Computed values

| Crystal | Space group | Case | Method | Remark | Result |
|---|---|---|---|---|---|
| α-AlF$_{3}$(01-12) with one extra AlF$_{3}$ formula unit | - | ligand transfer F* + Si(CH3)4 → CH3* + SiF(CH3)3, which hands CH3 to the added Al atom (originally bonded to 5 F), 1.92 nm² surface cell | HSE06-D3(BJ)//r2SCAN+rVV10 | r2SCAN+rVV10 missed its lab check on barriers; a higher saddle may lie on the way; the barrier may be largely the molecule's release from another site; the product has a lower form | overall barrier height with desorption, max(E$_{j}$ − E$_{i}$) for state j after state i 1.55 eV |
| gas-phase protolysis WH2Cp2 + CH3OH → WH(CH3O)Cp2 + H2 | - | - | ωB97X-D3(BJ) | - | new W–O bond length in the first product 2.03 Å; Mayer bond order of the new W-O bond in the first product 0.84; Hirshfeld stockholder charge on the first product's tungsten atom 0.33 e; d(H–H) of the new bond in the second product 0.76 Å; Mayer bond order between the two newly bonded H atoms of the second product 1.00 |
| cubic Si | Fd-3m | (111) cleavage through a layer of interstitial H, 15.61 H atoms/nm² (2 per primitive in-plane cell), charge-neutral supercell, cleaved between atomic layers 2.36 Å apart | r2SCAN+rVV10 on r2SCAN geometries | not checked against measurements; the guests by themselves already part the crystal | change in relaxed work of separation per H atom (bulk-to-surface segregation energy, negative if embrittling) -1.32 eV; relaxed (W$_{sep}$ − W$_{sep}$,pure)/W$_{sep}$,pure -97.4 %; energy per unit cross-sectional area to cleave into two relaxed surfaces 0.090 J/m² |
| baddeleyite-type HfO$_{2}$ | - | S atom occupying an O lattice site, threefold O site, neutral, S relaxed off the site | r²SCAN | - | d(S–Hf) for the nearest Hf atom among the neighbours of S and of its original site 2.36 Å; S–Hf bond-stretching force constant (closest Hf atom among the neighbours of S and of its original site) 12.1 eV/Å²; d(S–Hf) for the 2nd closest Hf neighboring S or its starting site 2.36 Å; longitudinal force constant between S and the 2nd nearest of the Hf atoms neighboring it or its starting site 11.2 eV/Å²; S–Hf distance for the 3rd nearest Hf atom among the neighbors of S and of its initial site 2.53 Å; stretching constant k(S–Hf) for the 3rd nearest Hf among atoms neighboring S or its starting site 5.3 eV/Å² |
| amorphous InGaZnO_x (In/Ga/Zn molar ratio 4/2/3) | - | O atom (bonded to 3 In and 1 Zn; 2.98 Å from the defect) at an O vacancy (charge 0; the missing O was bonded to 4 In; nearest metals In at 2.2 Å, In at 2.2 Å, In at 2.4 Å, In at 2.4 Å and In at 3.1 Å) | r²SCAN | not checked against measurements; a learned potential made the glass; with the core hole its sign may differ | ΔE$_{B}$(O 1s, initial state) with respect to the pristine-film O average 0.37 eV; initial-state O 1s core-level shift (CLS) from the same atom's binding energy in the pristine structure 0.26 eV |
| porous organosilicate glass (SiCOH) with two methyl groups to three Si (modelled as Si27C18O45H54) | - | one Kr atom, at one cell's lowest site, centred 3.15 Å from the nearest atom of the undisturbed glass, closest contact Kr to H 3.21 Å, at rest | r2SCAN+rVV10 | the glass is a bond-switching model | Bader topological charge of Kr 0.00 e; largest single-atom displacement of the glass network 0.11 Å; deformation energy of the glass 0.01 eV |
| amorphous Al2O3 on amorphous SiO2 | - | Al atom (bonded to 4 O at 1.76 to 1.91 Å and 1 F at 2.02 Å; bonded to the added F; 2.0 Å into the amorphous Al2O3 from the interface) at an O vacancy with added F (charge +1; 0.3 Å into the amorphous Al2O3 from the interface) in a stack | r2SCAN ΔSCF on HSE06 geometries | atoms' shifts narrowly missed their lab check; one small model of the interface; includes a wider rearrangement of the stack; the frozen core made Al's shifts 12% off in test molecules | Al 2p binding energy shift with respect to the same atom without the defect 1.68 eV |
| reaction [Fe(C$_{2}$H$_{7}$NO)(H$_{2}$O)$_{5}$]³⁺ + C$_{2}$H$_{7}$NO ⇌ [Fe(C$_{2}$H$_{8}$NO)$_{2}$(OH)$_{2}$(H$_{2}$O)$_{2}$]³⁺ + H$_{2}$O in aqueous solution | - | ligand, in any protonation state: ethanolamine | ωB97M-V/SMD//B3LYP-D4 with no outer waters | this method missed its lab check; the method's mean absolute error on like measurements is 8.1 log units | log stability constant (log₁₀ K) at 25 °C 8.6; Δ$_{r}$G⦵(25 °C) -49.1 kJ mol⁻¹ |
| a-InGaO (In:Ga = 1:5) | - | 19 non-hydroxyl O atoms (those within 4 Å of the defect) at an O vacancy holding two H (charge +2; as one H on metal and a hydroxyl; the missing O was bonded to 3 Ga; nearest metals Ga at 2.0 Å, Ga at 2.2 Å, Ga at 2.6 Å, Ga at 3.2 Å and Ga at 3.4 Å) | r²SCAN | not checked against measurements; a learned potential made the glass; without the cell's charged background, about 0.2 eV higher per unit of positive charge | mean O 1s ΔBE (initial state, same atoms, defective minus defect-free) 0.15 eV |
| Co solute at the Σ13(431)[-111] symmetric tilt grain boundary of fcc Cu | - | solute coverage of 1.02 nm⁻² | RPBE | the same calculation in r2SCAN missed its lab check; the functionals disagree on the sign | impurity segregation energy at its preferred segregation site, relative to its preferred site in bulk copper (negative if bound) 0.07 eV |
| monoclinic P21/c HfO$_{2}$ co-doped with Si (6.25%) and Ce (6.25%) on the cation sublattice | - | stress-free, Hf$_{28}$Si$_{2}$Ce$_{2}$O$_{64}$ SQS supercell, one configuration | r2SCAN+rVV10 | not checked against measurements | smallest of the three pseudocubic lattice parameters 5.115 Å; intermediate-length cell edge in the pseudocubic setting 5.118 Å; longest edge of the pseudocubic cell 5.358 Å |
| ZrSi2 | Cmcm | Zr on Si's site paired with one Si vacancy | r²SCAN | not checked against measurements | activation volume of migration along the c axis 5.8 Å³; Vineyard attempt frequency along c 35 THz; unstable-mode frequency (magnitude) at the saddle point for diffusion along [001] 3.7 THz |
| gaseous ZnMe(CH2SiMe3) | - | name: methyl(trimethylsilylmethyl)zinc | ωB97M-V//ωB97X-D3(BJ) | not checked against measurements; more diffuse functions might bind the anion more; the ion is at best metastable | adiabatic electron affinity E$_{ea}$ -0.38 eV; anion vertical detachment energy 0.14 eV |
| isolated system of one neutral zirconium atom and one neutral barium atom | - | zero of energy at infinitely separated atoms, lowest electronic state obtained | scalar-relativistic Hartree-Fock | not checked against measurements | energy relative to the separated atoms at R = 1.4 Å 64.71 eV; energy relative to the separated atoms at R = 1.5 Å 44.75 eV; energy relative to the separated atoms at R = 1.6 Å 31.15 eV; energy relative to the separated atoms at R = 1.8 Å 15.25 eV; energy relative to the separated atoms at R = 2 Å 7.430 eV; energy relative to the separated atoms at R = 2.2 Å 3.630 eV |
| amorphous InGaZnO_x (In/Ga/Zn molar ratio 3/1/1) | - | O atom (bonded to 1 In, 1 Ga and 2 Zn; 3.69 Å from the defect) at an O vacancy (charge +2; the missing O was bonded to 2 In and 2 Zn; nearest metals In at 2.0 Å, Zn at 2.3 Å, Zn at 2.3 Å, In at 3.0 Å and Zn at 3.4 Å) | LAK on r2SCAN geometries | such values missed their lab check; a learned potential made the glass; includes a lasting rearrangement of the glass | ¹⁷O quadrupole coupling constant (C_Q) -2.70 MHz |
| a 3-atom In cluster on monolayer MoS2 | - | lowest form found, unreacted with the surface | PBEsol | the same calculation in r2SCAN+rVV10 missed its lab check | cluster binding energy per atom vs. separated adatoms on the surface (positive = bound) 0.32 eV; binding energy of one atom to the rest of the adsorbed cluster, relative to an isolated adatom (positive if bound) 0.62 eV; per-atom atomization energy of the supported cluster, to free atoms and the bare surface 1.62 eV |
| substitutional P on Si sites at the (110) twin boundary of MnP-type NiSi | - | solute concentration at the boundary of 1 atom/0.68 nm² | RPBE | not checked against measurements; the fracture surfaces are metastable | change in Griffith work of interfacial separation per solute atom (Rice-Wang, negative if embrittling), solute kept at the site where cleavage finds it -0.65 eV |
| reaction MoCp(CO)* → Mo(CO)* + (Cp)* on Mo(321) | - | - | rev-vdW-DF2 | the barrier may be far too high, as the path may not begin at the reactant's lowest pose; DFT didn't follow the whole path | d(Mo–C) at the transition state for the bond being cleaved 2.99 Å; modulus of the imaginary harmonic frequency of the transition structure on a rigid slab 52 cm-1; net adsorbate charge at the transition state from Bader analysis -2.08 e; ZPE(TS) − ZPE(reactant state) -0.16 eV |
| antipolar o-Hf$_{0.5}$Zr$_{0.5}$O$_{2}$ (010) film (Pbca, freestanding, 6 cation layers thick) | - | indexed on a 10.0 × 5.2 × 5.1 Å cell, Hf and Zr in alternate planes, in-plane lattice relaxed, with areas as cut, bare | r2SCAN on r2SCAN+rVV10 geometries | not checked against measurements | E$_{surf}$ (mean of both faces) 1.80 J/m²; total energy relative to the bulk m-phase (P21/c) 515.3 meV per cation; E(parent bulk) − E(monoclinic P21/c bulk) 40.9 meV per cation; vacuum-level difference ΔE$_{vac}$ between the two sides (absolute value) 0.84 eV |
| MgCp2 adsorbed on bare Ir(111) | - | 0.98 intact molecules per nm² | r2SCAN+rVV10 | partly dissociated, with a bond stretched by over 18% | shortest Mg_ads–Ir_surf bond distance 2.70 Å; shortest C_ads–Ir_surf bond distance 2.19 Å; largest change in magnesium-carbon bond length on adsorption 0.527 Å; largest change in C-C bond length on adsorption 0.051 Å; largest change in carbon-hydrogen bond length on adsorption 0.021 Å |
| polar orthorhombic (Pca21) ZrO2 with Ba on 3.12% of the cation sites and compensating vacancies on 1.56% of the O sites | - | clamped to the polar phase's (111) plane at +1% biaxial strain, in its own lowest orientation, one quasi-random Zr31BaO63 cell | r2SCAN+rVV10 | not checked against measurements | smallest of the three pseudocubic lattice parameters 5.083 Å; intermediate-length cell edge in the pseudocubic setting 5.124 Å; longest edge of the pseudocubic cell 5.315 Å |
| ionization equilibrium [Co(C$_{2}$H$_{7}$O$_{7}$P$_{2}$)(H$_{2}$O)$_{4}$]⁺ ⇌ H⁺ + [Co(C$_{2}$H$_{6}$O$_{7}$P$_{2}$)(H$_{2}$O)$_{4}$] in aqueous media | - | ligand, in any protonation state: 1-hydroxyethane-1,1-diphosphonate | LC-ωPBE-D3(BJ)/SMD//B3LYP-D4 with no outer waters and a literature proton hydration energy | the same calculation in ωB97M-V/SMD missed its lab check; the method's mean absolute error on like measurements is 4.1 log units | acid dissociation constant (pKa) at 25 °C -0.8 |
| gas-phase dissociative electron attachment e⁻ + GaCl2(NMe2) → GaCl2 + NMe2⁻ | - | - | CCSD(T)//ωB97X-D3(BJ) | not checked against measurements | thermochemical threshold E$_{th}$(0 K) 2.82 eV |
| Al(EtCp)(CH3) adsorbed on Al/Co-terminated CoAl(110) | - | - | r2SCAN+rVV10//rev-vdW-DF2 | the same calculation in rev-vdW-DF2 missed its lab check; the slab's lower magnetic state isn't used | formation energy w.r.t. Al(s) + CH$_{4}$(g) + H$_{2}$(g) 5.14 eV |